Simulation summary

Calculations on breakdown of CH₃C(CH)CH already adsorbed on tungsten (110) into CH₃CCH* and CH* with optB88-vdW//rev-vdW-DF2 (remark: not checked against measurements) yield a reaction energy for separately adsorbed reactants and products of -1.49 eV. Calculations on one Pd atom adsorbed on a freestanding 1H-MoS₂ monolayer bearing one upper-surface V_S, at 4% biaxial tension with RPBE on r2SCAN+rVV10 geometries (remark: not checked against measurements; from below, a trap on the path costs more to leave) yield an Ea for penetration of the sheet from above, from the landing site of 4.08 eV and an activation energy for passing through the sheet from below, starting from the landing site of 2.30 eV. Calculations on an N atom (in C4H11N2, which has no bond to the surface; bonded to H and 2 C; donating an H bond to O; N-C 1.32 to 1.46 Å) of reacted N,N'-dimethylacetamidine (turned into C4H11N2 (with H from the slab, with no bond to the surface)) on SiO₂(101) (α-cristobalite, single SiOH: 4.9 nm⁻²) (surface coverage 0.61 nm⁻²) with HSE06 ΔSCF on r2SCAN+rVV10 geometries (remark: its lab check passed, but had no case like this; other products may be lower) yield a BE(N 1s) relative to E_vac of the surface prior to adsorption (single-line experimental calibration) of 405.86 eV. With ωB97M(2)//PBE0-D3(BJ), we obtain for the gas-phase reaction Si(CF3)(OMe)3 → Si(OMe)3 + CF3 a bond dissociation enthalpy, ΔH_298 of 397.0 kJ/mol. With r2SCAN, we obtain for an In atom (with a share of the trapped electrons; neighbours O at 2.03, 2.04, 2.21 and 2.26 Å; nearest metal Zn at 3.10 Å; 2.18 Å from the defect) at an O vacancy (charge 0; the missing O was bonded to 4 In; nearest metals In at 1.5 Å, In at 2.1 Å, In at 2.2 Å, In at 2.6 Å and Zn at 3.7 Å) in non-crystalline In–Ga–Zn oxide with [In]:[Ga]:[Zn] = 5:1:6 (remark: not checked against measurements; a learned potential made the glass; with the core hole its sign may differ) an initial-state In 1s binding energy relative to the average for indium in the defect-free film of 0.46 eV and an initial-state In 1s core-level binding energy shift relative to the same atom in the defect-free structure of 0.39 eV. Calculations on a Zn atom (bonded to 4 O; 2.36 Å from the defect) at interstitial H (charge +1; as a hydroxyl; nearest metals Zn at 2.4 Å, Ga at 2.4 Å, Ga at 2.5 Å, Ga at 2.5 Å and Zn at 2.6 Å) in non-crystalline In–Ga–Zn oxide with [In]:[Ga]:[Zn] = 1:3:6 with LAK on r2SCAN geometries (remark: such values missed their lab check; a learned potential made the glass; includes a lasting rearrangement of the glass) yield a ⁶⁷Zn quadrupole coupling constant (C_Q) of 18.8 MHz. With PBEsol on r2SCAN+rVV10 geometries, we obtain for an antipolar o-ZrO₂ (100) film (Pbca, freestanding, 6 cation layers thick) (indexed with a = 10.1 Å, b = 5.3 Å, c = 5.1 Å, coverage of 2 NH₃ per 27 Å² on each surface) (remark: not checked against measurements; sensitive to the arrangement of H) an absolute difference in E_vac between the top and bottom surfaces of 0.00 eV. Calculations on the reaction Mo((CH3)3CN)2(N(CH3)2)2* → Mo(CH3C(CH2)(CH3)N)((CH3)3CN)(N(CH3)2)2* + H* on Mo(110) precovered with 4.6 NH per nm² (1.75 nm² cell) with RPBE//rev-vdW-DF2 yield an apparent activation energy relative to the gas-phase reactant of 1.90 eV and a transition-state destabilization relative to the clean surface, both energies referenced to the gas (positive = less stable) of 1.39 eV. With r2SCAN+rVV10 with HSE06 band edges, we obtain for tin on the indium site in ordered In₀.₇₅Al₀.₂₅As in P4̄3m (ordered phase of the alloy) (remark: this method missed its lab check) a maximum stable charge state, q_max of 1 e and a minimum stable charge state of 0.00 e. With r2SCAN, we obtain for an O atom (bonded to 2 In and 1 Ga; 2.61 Å from the defect) at interstitial H (charge +1; as a hydroxyl; nearest metals Ga at 2.5 Å, In at 2.6 Å, In at 2.8 Å, Zn at 2.8 Å and Ga at 2.8 Å) in amorphous InGaZnO₄ (remark: not checked against measurements; a learned potential made the glass; without the cell's charged background, about 0.2 eV higher per unit of positive charge; with the core hole its sign may differ) an initial-state O 1s binding energy relative to the average for oxygen in the defect-free film of 0.11 eV and an initial-state O 1s core-level binding energy shift relative to the same atom in the defect-free structure of 0.17 eV. With binary-encounter-Bethe (BEB) theory on Hartree-Fock orbitals with an ωB97M-V threshold, we obtain for gaseous Ni(CO)3(NH3) (name: amminetricarbonylnickel) (remark: not checked against measurements; its ionization threshold is unsure; Hartree-Fock's electronic state may differ from DFT's) a total electron ionization (EI) cross-section maximum of 14.3 Å² and an electron energy at the peak of the ionisation cross section of 104 eV. With r2SCAN+rVV10, we obtain for lead-doped ZrO₂ in the polar Pca2_1 phase, Pb on 9.38% of cation sites with compensating V_O on 4.69% of O sites (stress-free, one Zr₂₉Pb₃O₆₁ SQS, homogeneous ferroelectric reversal, oxygen shifting across the cation planes via the Pbcm phase) a mean anion displacement relative to the cations of 0.669 Å and an anion effective charge Z_eff averaged over its displacement of -2.08 e. With rev-vdW-DF2, we obtain for an adlayer of (CH3)3CN on Si-terminated NbSi2(10-12) (1.53 nm² cell) (remark: not checked against measurements; the surface itself rearranges; may be far too high, as forms that rebuild the surface were set aside) a mean formation energy per adsorbate at 4.6 per nm², referenced to CH₄(g), NH₃(g) and H₂(g) of 2.80 eV. With r2SCAN, we obtain for F-decorated O vacancy near the interface of amorphous HfO₂ on amorphous In₂O₃ (in the amorphous In₂O₃, 6.5 Å away from interface 1) (remark: one site in one model; a lower structure may be missing; not checked against measurements) a binding energy of F relative to a free F atom (positive if bound), Fermi level at the VBM of amorphous In₂O₃ of 4.27 eV, an energy released on binding a free F atom, with the Fermi level at mid-gap of amorphous In₂O₃ of 4.84 eV and an energy required to remove the F atom to a free atom, with the Fermi level at the CBM of amorphous In₂O₃ of 5.40 eV. Calculations on the reaction Si-H + H2O → Si-OH + H2 of one molecule with one Si-H bond in hydrogenated amorphous silicon nitride (SiN:H) with 20% H (modelled as Si44N62H26) (at one 1.48 Å bond picked as typical, with the attacked Si bonded to H at 1.48, N at 1.73, N at 1.74 and N at 1.81 Å, and the leaving H to 1 Si, with the molecule beside it, before it reacts) with r2SCAN+rVV10 (remark: the glass is a bond-switching model) yield a net atomic charge on the attacked Si (Bader) of 2.97 e, a partial charge (Bader) on the leaving H of -0.68 e, an AIM charge on the oxygen atom from the reactant molecule of -1.31 e and a partial charge (Bader) on the transferred H of 0.61 e. With B2GP-PLYP-D3(BJ)//ωB97X-D3(BJ), we obtain for the gas-phase dissociative electron attachment e⁻ + SiH3(NEt2) → SiH2(NEt2) + H⁻ (remark: not checked against measurements) a thermochemical threshold at 0 K of 3.17 eV.